tetradymite-type Sb2SeTe2 (space group R-3m), calcium replacing antimony, 1 out of 14
functional: r2SCAN+D3(BJ)
remark: doubtful
substitution energy: -3.31 eV

Hf3ZrSe7Te (space group P3m1)
functional: HSE06+D3(BJ)
density of states within about 0.4 eV of the Fermi energy: 0.119 states/eV per atom

Fe2Si3 (space group P-3m1)
functional: LDA
density of states within about 0.4 eV of the Fermi energy: 0.633 states/eV per atom

Na3InP2 (space group P2_1/c), tin replacing indium (site 1 of 2), 1 out of 8
functional: PET-OMAD-S (machine-learned potential)
substitution energy: 0.34 eV

Ca6ZnAl (space group I4/mmm)
functional: r²SCAN
lattice constant a: 5.333 Å
c-axis length: 19.04 Å
density: 2.041 g/cm3
⟨d_NN⟩: 3.351 Å
min. internuclear distance: 3.211 Å

Sc3RuPt2 (space group P-3m1), (10-10) surface, 7.9 Å film
functional: r²SCAN
density of states within about 0.2 eV of the Fermi energy: 0.532 states/eV per atom

SrCeN2 (space group R-3m), neutral strontium vacancy, 28-atom host supercell, chemical potentials taken from the elemental phases
functional: GAM
remark: doubtful: it includes the strain energy of another functional's geometry
energy of formation: 2.87 eV

Ge5Si4C (space group Cm), neutral silicon vacancy (site 3 of 4), supercell of 30 atoms
functional: GGA-PBEsol
density of states within about 0.4 eV of the Fermi energy: 0.269 states/eV per atom

(10-10) ScPd2In2 surface (space group P-3m1), 11.8 Å thick
functional: BEEF-vdW
remark: doubtful: it includes the strain energy of another functional's geometry
surface energy γ: 1.21 J m-2

V6IrRh3 (space group Amm2)
functional: r²SCAN
formation energy per atom: -0.32 eV atom⁻¹

Pd3NiSb8 (space group R-3), (0001) surface, 11.1 Å film
functional: LDA
calculated VBM–CBM gap: 0.00 eV

(101) MgZr2Ir3 surface (space group P4/mmm), 12.4 Å thick
functional: PET-OMat-S (machine-learned potential)
surface energy γ: 1.98 J m-2

(110) Fe5Pt2Pd2Ni surface (space group P4mm), 5.6 Å thick
functional: HSE12
calculated VBM–CBM gap: 0.00 eV

La2AuSb4 (space group P-4m2)
functional: vdW-DF-C09
remark: doubtful: it includes the strain energy of another functional's geometry
formation energy per atom: -0.78 eV atom⁻¹

TiRu4Si2Ge (space group Pmmm)
functional: HSE
calculated VBM–CBM gap: 0.00 eV

KCd4P3 (space group R-3m), zinc replacing cadmium (3-fold site), 1 out of 16
functional: HSE
substitution energy: -0.23 eV